With DFT-LDA, we obtain for Pd2Ru3Sc6 (space group Immm) (remark: doubtful: it includes the strain energy of another functional's geometry) a formation energy of -0.63 eV per atom.